Calculations on triclinic Al3B3N3P2As (space group #1) with DFT (PBEsol) yield a N(E) within ~0.4 eV of EF of 0.085 states/eV per atom.